With DFT-r2SCAN, we obtain for the (210) surface of NaSrBiO4 in P4122 a surface energy of 0.79 J/m2.

Calculations on a (0001) slab of hexagonal SnKAs in P6₃mc, hexagonal with r2SCAN+rVV10 yield a surface energy of 0.53 J/m2.

Calculations on a (131) slab of monoclinic Mn₂V₄C₅ in C2/m, monoclinic with DFT-r2SCAN yield a surface energy of 1.81 J/m2.

With DFT-r2SCAN, we obtain for a (012̄) slab of triclinic Au₇Pd₄Y in P1̄, triclinic a surface energy of 1.07 J/m2.

Calculations on a (112̄1) slab of hexagonal In₃Cu₂La₃ in P6̄2m, hexagonal with DFT-r2SCAN yield a surface energy of 0.86 J/m2.

With r2SCAN+D4, we obtain for a (101) slab of orthorhombic S in Pnnm, orthorhombic a surface energy of 0.10 J/m2.

Calculations on a (010) slab of orthorhombic CuRh₅Y₆ in Cmmm, orthorhombic with DFT-r2SCAN yield a surface energy of 1.26 J/m2.

With DFT-r2SCAN, we obtain for the (010) surface of Y12MnCo4Pb in Immm (remark: perhaps lowered by a distortion) a surface energy of 1.25 J/m2.

With DFT-r2SCAN, we obtain for a (321) slab of tetragonal Hf₂Si in I4/mcm, tetragonal a surface energy of 2.47 J/m2.

Calculations on a (100) slab of cubic RuAlSr₂O₆ in Fm3̄m, cubic with DFT-r2SCAN (remark: may be polar) yield a surface energy of 1.42 J/m2.

Calculations on a (011) slab of monoclinic As₄Te₄ in P2₁/c, monoclinic with DFT-r2SCAN yield a surface energy of 0.08 J/m2.

Calculations on a (150) slab of orthorhombic MgSr₂P₂ in Cmc2₁, orthorhombic with r2SCAN+rVV10 yield a surface energy of 0.94 J/m2.

Calculations on a (131̄) slab of monoclinic AlMgCaNaSi₄O₁₂ in C2, monoclinic with DFT-r2SCAN yield a surface energy of 1.36 J/m2.

Calculations on a (101̄0) slab of rhombohedral AlCuLa₂O₆ in R32, rhombohedral with DFT-r2SCAN yield a surface energy of 1.49 J/m2.

Calculations on the (210) surface of Pm3TlC in Pm-3m with r2SCAN+rVV10 yield a surface energy of 1.36 J/m2.

Calculations on the (01-13) surface of NaScTe2 in P-3m1 with r2SCAN+rVV10 yield a surface energy of 0.52 J/m2.

Calculations on the (11-21) surface of Co2Rh in P63/mmc with DFT-r2SCAN yield a surface energy of 2.50 J/m2.

With r2SCAN+rVV10, we obtain for a (001) slab of tetragonal Co₂MoTiGe₂ in I4̄2d, tetragonal (spin polarization neglected) a surface energy of 3.09 J/m2.

Calculations on a (213̄1) slab of hexagonal Pd₇B₃ in P6₃mc, hexagonal with DFT-r2SCAN yield a surface energy of 1.60 J/m2.

With DFT-r2SCAN, we obtain for the (21-31) surface of rhombohedral B4C in R-3m a surface energy of 3.15 J/m2.

Calculations on a (001) slab of orthorhombic BeSrSi₅ in Cmc2₁, orthorhombic with DFT-r2SCAN yield a surface energy of 1.07 J/m2.

Calculations on a (210) slab of cubic GaWMn₂ in Fm3̄m, cubic with DFT-r2SCAN yield a surface energy of 2.06 J/m2.

Calculations on the (111) surface of Ba2CaTeO6 in Fm-3m with r2SCAN+rVV10 yield a surface energy of 1.40 J/m2.

Calculations on a (100) slab of tetragonal Cs₃AsF₇ in P4/mbm, tetragonal with r2SCAN+rVV10 yield a surface energy of 0.08 J/m2.